Simulation summary

a shorted capacitor of wurtzite Al0.67Sc0.33N (0001) between N-ended TaN(111) electrodes, 8 cation planes thick, ordered alloy with zigzag chains of the rarer cation, rock-salt TaN strained to fit the film, abrupt single-domain model by PBEsol with a finer k-mesh on r2SCAN+rVV10 geometries (remark: the same calculation in HSE06 missed its lab check; the electrode is strained by up to 5.4%; an electrode reconstructed) → electron Schottky barrier height with polarization pointing away from the interface 1.15 eV, Schottky barrier for electrons Φ_Bn (P toward the contact) 1.09 eV, φ_Bp at the interface where P points from the electrode into the film 1.70 eV, depth of the valence-band maximum below the electrode Fermi level (P toward the interface) 1.76 eV
shorted metal-ferroelectric-metal structure of Pca2_1 Hf0.5Zr0.5O2(001) with W(110) as top and bottom electrodes, 8 cation planes thick, ordered alloy, bcc W strained to fit the film, abrupt single-domain model, polarization counted from cubic fluorite, with Nb in place of all the outermost cations and 1/2 O added for each outermost cation at its top interface, polarized toward the top interface by TASK on r2SCAN+rVV10 geometries (remark: the same calculation in HSE06 missed its lab check) → electron Schottky barrier height with polarization pointing away from the interface 1.87 eV, Schottky barrier for electrons Φ_Bn (P toward the contact) 1.86 eV, φ_Bp at the interface where P points from the electrode into the film 3.47 eV, depth of the valence-band maximum below the electrode Fermi level (P toward the interface) 3.48 eV
Pca2_1 ZrO2(111) ferroelectric capacitor with Ni(111) electrodes under short-circuit boundary conditions, single-domain slab with 6 cation planes, fcc nickel strained to fit it, atomically abrupt interfaces, polarization measured from the cubic fluorite structure by PBEsol with a finer k-mesh on r2SCAN+rVV10 geometries (remark: the same calculation in HSE06 missed its lab check) → electron Schottky barrier height with polarization pointing away from the interface 1.30 eV, Schottky barrier for electrons Φ_Bn (P toward the contact) 1.34 eV, φ_Bp at the interface where P points from the electrode into the film 2.52 eV, depth of the valence-band maximum below the electrode Fermi level (P toward the interface) 2.47 eV
wurtzite-type AlN(0001) capacitor with Al-terminated CoAl(001) electrodes at zero bias, monodomain ferroelectric 8 cation layers thick, CsCl-type CoAl constrained to its in-plane lattice, abrupt interfaces by RPBE on r2SCAN+rVV10 geometries (remark: the same calculation in HSE06 missed its lab check) → electron Schottky barrier height with polarization pointing away from the interface 1.45 eV, Schottky barrier for electrons Φ_Bn (P toward the contact) 2.52 eV, φ_Bp at the interface where P points from the electrode into the film 2.92 eV, depth of the valence-band maximum below the electrode Fermi level (P toward the interface) 1.85 eV
shorted metal-ferroelectric-metal structure of Pca2_1 Hf0.5Zr0.5O2(001) with Ag(111) as top and bottom electrodes, single-domain ordered-alloy film of 8 cation layers, abrupt interfaces, fcc-Ag coherently strained to the film, cubic fluorite as the polarization reference by HSE06 band edges on the r2SCAN+rVV10 line-up (remark: this method missed its lab check) → electron Schottky barrier height with polarization pointing away from the interface 2.27 eV, Schottky barrier for electrons Φ_Bn (P toward the contact) 2.50 eV, φ_Bp at the interface where P points from the electrode into the film 3.50 eV, depth of the valence-band maximum below the electrode Fermi level (P toward the interface) 3.27 eV
(001)-oriented polar orthorhombic Hf0.5Zr0.5O2 (space group Pca2_1) between short-circuited titanium-terminated TiN(111) electrodes, ordered alloy slab spanning 8 cation planes, NaCl-structure TiN constrained to the film's in-plane lattice, one domain, abrupt interfaces, 1/2 extra oxygen per outermost cation at the top interface, P referenced to cubic fluorite and pointing away from that interface by r2SCAN+rVV10 (remark: the same calculation in HSE06 missed its lab check; the film became distorted at an interface) → electron Schottky barrier height with polarization pointing away from the interface 0.66 eV, Schottky barrier for electrons Φ_Bn (P toward the contact) 0.52 eV, φ_Bp at the interface where P points from the electrode into the film 3.92 eV, depth of the valence-band maximum below the electrode Fermi level (P toward the interface) 4.06 eV
shorted PbZr0.5Ti0.5O3-based FeCAP (P4mm phase, (001) orientation) with Pt(001) electrodes, 17 cation planes thick, ending in PbO, ordered alloy, fcc Pt strained to fit the film, abrupt single-domain model by PBEsol with a finer k-mesh on r2SCAN+rVV10 geometries (remark: the same calculation in HSE06 missed its lab check) → electron Schottky barrier height with polarization pointing away from the interface 1.63 eV, Schottky barrier for electrons Φ_Bn (P toward the contact) 1.23 eV, φ_Bp at the interface where P points from the electrode into the film 0.76 eV, depth of the valence-band maximum below the electrode Fermi level (P toward the interface) 1.17 eV
W(110)/P21/c-ZrO2(001)/W(110) heterostructure in short circuit, 8 cation planes thick, clamped to the polar phase's lattice, twofold axis a along the polar phase's long axis, bcc W strained to fit the film, abrupt single-domain model by RPBE on r2SCAN+rVV10 geometries (remark: the same calculation in HSE06 missed its lab check) → mean of the top- and bottom-electrode barrier heights for electrons 0.75 eV, two-interface average hole barrier Φ_h 3.00 eV
(001)-oriented SrRuO3/P4mm-PbTiO3/SrRuO3 heterostructure with SrO-terminated electrodes under short-circuit boundary conditions, 9 cation planes thick, ending in TiO2, cubic perovskite SrRuO3 strained to fit the film, abrupt single-domain model, polarity named as it started by RPBE on r2SCAN+rVV10 geometries (remark: the same calculation in HSE06 missed its lab check; the film is so thin that its interfaces distort its middle; the film lost most of its polarization as it relaxed; sensitive to spin) → electron Schottky barrier height with polarization pointing away from the interface 0.57 eV, Schottky barrier for electrons Φ_Bn (P toward the contact) 0.54 eV, φ_Bp at the interface where P points from the electrode into the film 0.99 eV, depth of the valence-band maximum below the electrode Fermi level (P toward the interface) 1.02 eV
a shorted capacitor of tetragonal (P4mm) BaTiO3 (001) between SrO-ended SrRuO3(001) electrodes, 17 cation planes thick, ending in TiO2, at -2.2% biaxial strain, cubic perovskite SrRuO3 strained to fit the film, abrupt single-domain model by r2SCAN+rVV10 (remark: the same calculation in HSE06 missed its lab check; sensitive to spin; a band edge is near the Fermi level in r2SCAN+rVV10, so carriers may spill into the film) → electron Schottky barrier height with polarization pointing away from the interface 1.39 eV, Schottky barrier for electrons Φ_Bn (P toward the contact) 0.11 eV, φ_Bp at the interface where P points from the electrode into the film 0.88 eV, depth of the valence-band maximum below the electrode Fermi level (P toward the interface) 2.16 eV
shorted PbTiO3-based FeCAP (P4mm phase, (001) orientation) with Ag(001) electrodes, 17 cation planes thick, ending in TiO2, fcc Ag strained to fit the film, abrupt single-domain model by r2SCAN+rVV10 (remark: the same calculation in HSE06 missed its lab check; the electrode is strained by up to 5.0%; carriers spilled into the film in r2SCAN+rVV10, so barriers and fields reflect a pinned band edge, not the interface) → electron Schottky barrier height with polarization pointing away from the interface 0.69 eV, Schottky barrier for electrons Φ_Bn (P toward the contact) -0.50 eV, φ_Bp at the interface where P points from the electrode into the film 1.25 eV, depth of the valence-band maximum below the electrode Fermi level (P toward the interface) 2.44 eV
a shorted capacitor of wurtzite Al0.67Sc0.33N (0001) between Ir(110) electrodes, 8 cation planes thick, ordered alloy with zigzag chains of the rarer cation, fcc Ir strained to fit the film, abrupt single-domain model by r2SCAN+rVV10 (remark: the same calculation in HSE06 missed its lab check) → electron Schottky barrier height with polarization pointing away from the interface 1.82 eV, Schottky barrier for electrons Φ_Bn (P toward the contact) 1.17 eV, φ_Bp at the interface where P points from the electrode into the film 1.32 eV, depth of the valence-band maximum below the electrode Fermi level (P toward the interface) 1.97 eV